## Ta2VMoC4 (space group #160)
SevenNet-l3i5 (machine-learned potential) results
elastic constant C44: 110.1 GPa
Poisson's ratio (Hill average): 0.343
longitudinal speed of sound in a polycrystal: 6.451 km/s
transverse speed of sound in a polycrystal: 3.155 km/s
elastic Debye temperature: 481.0 K

## FeB-type manganese monoboride, biaxially strained by +2% in the (100) plane
optB88-vdW results
density of states within about 0.2 eV of the Fermi level: 0.509 states/eV per atom
spin polarisation near the Fermi level: 28.92 %
largest spin moment on one atom: 1.929 μB

## Hg2SSe (space group P3m1)
PET-OMat-S (machine-learned potential) results
shear modulus (Hill average): 14.66 GPa
Young's modulus (Hill average): 39.63 GPa
energy relative to the I-42d structure: 4.49 meV/atom
Poisson's ratio (Hill average): 0.352
longitudinal speed of sound in a polycrystal: 2.955 km/s
transverse speed of sound in a polycrystal: 1.412 km/s

## Pd2In (space group #2)
HSE06 results
volume: 17 Å³/atom

## HgGaAlTe2SSe (space group #1)
HSE06 results
calculated band gap: 1.6 eV

## CuPSe (space group #62)
rVV10 results
density of states within about 0.4 eV of the Fermi level: 0.206 states/eV per atom

## SrLa2PbO6 (space group #148)
PBEsol results
lowest optical phonon at the zone centre (negative if imaginary): 116.8 cm⁻¹
mean electronic relative permittivity: 4.668
long-wavelength refractive index (mean over directions): 2.160
birefringence (extraordinary less ordinary index): -0.040

## CsKBr2 (space group #225)
LDA results
elastic constant C44: 6.80 GPa
Poisson's ratio (Hill average): 0.316
longitudinal speed of sound in a polycrystal: 2.850 km/s
transverse speed of sound in a polycrystal: 1.478 km/s
elastic Debye temperature: 155.0 K

## Al2AsPSe6Te2 (space group #1)
HSE06 results
calculated smallest direct gap: 1.315 eV

## PbZn3Te4 (space group #215)
PET-OMat-S (machine-learned potential) results
volume: 34 Å³/atom

## SiS2 (silicon disulfide) (space group #154)
PBEsol results
lowest optical phonon at the zone centre (negative if imaginary): 57.62 cm⁻¹
mean electronic relative permittivity: 6.264
long-wavelength refractive index (mean over directions): 2.503
birefringence (extraordinary less ordinary index): 0.165

## InSbSSe2 (space group #156)
PET-OMAD-S+D3(BJ) (machine-learned potential) results
shear modulus (Hill average): 23.24 GPa
Young's modulus (Hill average): 60.93 GPa
elastic constant C11: 94.91 GPa
elastic constant C12: 35.65 GPa
elastic constant C13: 32.92 GPa
elastic constant C33: 90.44 GPa

## Sr2AgSn3 (space group #8)
rev-vdW-DF2 results
volume: 30 Å³/atom

## L12 NbRu3 (space group #221)
HSE06 results
volume: 14 Å³/atom

## Cu4TiTe4 (space group #121)
PET-MAD-S 1.6 (machine-learned potential) results
volume: 24 Å³/atom

## CaYAgIn (space group F-43m)
M06-SX results
density of states within about 0.2 eV of the Fermi level: 0.361 states/eV per atom
mean Fermi velocity: 7.937 10⁵ m/s

## Na3WO3F3 (space group R3)
r2SCAN+D3(BJ)-ATM results
volume: 13 Å³/atom

## LaCuAgGe2 (space group #119)
PBEsol results
bulk modulus: 100 GPa

## HfC2 (space group #191)
r2SCAN results
density of states within about 0.2 eV of the Fermi level: 0.261 states/eV per atom
mean Fermi velocity: 9.361 10⁵ m/s

## Hf2TiMnAl3 (space group P6mm), +2% uniaxial strain along [11-20], other dimensions held
MACE-MPA-0 (machine-learned potential) results
energy relative to the unstrained cell: 3.751 meV/atom
uniaxial stress, positive in tension: 3.428 GPa

## SrZnC2O6 (space group #148), biaxially strained by -0.75% in the (10-10) plane
BLYP results
calculated band gap: 3.8 eV

## Ti6PdCu (space group #200)
r2SCAN results
calculated band gap: 0.0 eV

## CsCuF5 (space group #71)
vdW-DF results
lowest optical phonon at the zone centre (negative if imaginary): 66.86 cm⁻¹

## NiAs-type titanium arsenide (space group #194), under 8 GPa
PBEsol results
resistivity times mean free path, ρλ (in the basal plane): 16.14 10⁻¹⁶ Ω m²
resistivity times mean free path, ρλ (along c): 8.576 10⁻¹⁶ Ω m²